Calculated properties

When Al$_{2}$InGaO$_{6}$ (R3) is calculated with DFT (PBEsol), the ρ is 5.720 g/cm³, the nearest-neighbor distance averaged over all atoms is 1.911 Å, the a-axis lattice constant is 5.021 Å, the unit cell dimension c is 13.34 Å, the avg. distance from In to its 6 NNs is 2.180 Å and the avg. distance from Ga to its 6 NNs is 2.015 Å.
We ran DFT (PBEsol) on NaAg$_{3}$Sb$_{4}$Se$_{7}$S (R3m) and found that its ρ is 6.409 g/cm³, its nearest-neighbor distance averaged over all atoms is 2.799 Å, its a-axis lattice constant is 8.096 Å, its unit cell dimension c is 19.42 Å, its avg. distance from Ag to its 6 NNs is 2.812 Å and its avg. distance from Na to its 6 NNs is 2.863 Å.
When Al$_{3}$BP$_{4}$ (P$\bar{4}$3m) is calculated with DFT (PBEsol), the ρ is 2.489 g/cm³, the nearest-neighbor distance averaged over all atoms is 2.161 Å, the a-axis lattice constant is 5.240 Å, the avg. distance from B to its 4 NNs is 2.046 Å and the avg. distance from Al to its 4 NNs is 2.353 Å.
We ran r2SCAN meta-GGA on ZnCdGeSiO$_{6}$ (Pc) and found that its ρ is 6.673 g/cm³, its nearest-neighbor distance averaged over all atoms is 1.876 Å, its a-axis lattice constant is 5.032 Å, its b is 5.117 Å, its unit cell dimension c is 8.806 Å and its interaxial angle β in the conventional cell is 124.7 deg.
We ran DFT (PBE) on Fe$_{2}$PdPt$_{5}$ (Fmmm) and found that its ρ is 16.69 g/cm³, its nearest-neighbor distance averaged over all atoms is 2.715 Å, its a-axis lattice constant is 5.497 Å, its b is 7.733 Å, its unit cell dimension c is 11.17 Å and its avg. distance from Pd to its 12 NNs is 2.778 Å.
We ran r2SCAN meta-GGA on Al6PSb3As2 (Pm) and found that its ρ is 3.827 g/cm³, its nearest-neighbor distance averaged over all atoms is 2.506 Å, its a-axis lattice constant is 7.223 Å, its b is 4.167 Å, its unit cell dimension c is 10.21 Å and its interaxial angle β in the conventional cell is 90.12 deg.
When Ba$_{3}$Zr$_{2}$TiO$_{9}$ (P$\bar{3}$m1) is calculated with DFT (PBE), the ρ is 6.061 g/cm³, the nearest-neighbor distance averaged over all atoms is 2.222 Å, the a-axis lattice constant is 5.876 Å, the unit cell dimension c is 7.204 Å and the avg. distance from Ba to its 3 NNs is 2.922 Å.
We ran r2SCAN meta-GGA on CaCd3C4O12 (P-1) and found that its ρ is 4.247 g/cm³, its nearest-neighbor distance averaged over all atoms is 1.494 Å, its a-axis lattice constant is 4.488 Å, its b is 6.512 Å, its unit cell dimension c is 8.260 Å and its avg. distance from Ca to its 6 NNs is 2.358 Å.
When monoclinic BiSb3STeSe4 (No. 8) is calculated with PBE+D3(BJ), the ρ is 6.349 g/cm³, the nearest-neighbor distance averaged over all atoms is 2.681 Å, the a-axis lattice constant is 14.46 Å, the b is 4.008 Å, the unit cell dimension c is 9.514 Å and the interaxial angle β in the conventional cell is 95.03 deg.
When AlGaNAs (Pmm2) is calculated with DFT (PBEsol), the ρ is 4.807 g/cm³, the nearest-neighbor distance averaged over all atoms is 2.093 Å, the avg. distance from Ga to its 2 NNs is 2.082 Å and the avg. distance from Al to its 2 NNs is 1.963 Å.
When SnSi3Ge4 (P-43m) is calculated with DFT (PBEsol), the ρ is 4.474 g/cm³, the nearest-neighbor distance averaged over all atoms is 2.442 Å, the a-axis lattice constant is 5.679 Å, the avg. distance from Si to its 4 NNs is 2.424 Å and the avg. distance from Sn to its 4 NNs is 2.573 Å.
We ran DFT (PBE) on Cd4HfSnO8 (P2/m) and found that its ρ is 7.766 g/cm³, its nearest-neighbor distance averaged over all atoms is 2.153 Å, its a-axis lattice constant is 5.611 Å, its b is 3.239 Å, its unit cell dimension c is 10.29 Å and its interaxial angle β in the conventional cell is 91.19 deg.